Computed values

At the ωB97M-V//r2SCAN+rVV10 level, the reaction O-H* + Co(iPr-amd)2 → O-Co(iPr-amd)* + HiPr-amd (Co(iPr-amd)2 = bis(N,N'-diisopropylacetamidinato)cobalt) on amorphous SiO2 with 4.1 OH per nm² (1.45 nm² cell) (remark: not checked against measurements; one patch of a glass that a learned potential made; the slab has a lower form) shows a reaction energy from the separated reactants to the separated products, with the surface annealed of -0.59 eV.
At the transition-state theory on optB88-vdW//r2SCAN+rVV10 level, tricarbonyl(trimethylenemethane)ruthenium adsorbed on a full inhibitor layer of phenol (bound by phenol → C6H5O* + ½ H2; 2.5 per nm²), less one molecule per cell, on clean ruthenium (0001) surface (1.57 nm² supercell) (remark: not checked against measurements; with estimated vibrations) shows an Arrhenius desorption activation energy of the intact molecule at 250 °C of 3.37 eV, a 150 °C rate constant for desorption as the intact molecule, as log10(k/s⁻¹) of -22.0, a 250 °C rate constant for desorption as the intact molecule, as log10(k/s⁻¹) of -14.3 and a 350 °C rate constant for desorption as the intact molecule, as log10(k/s⁻¹) of -9.1.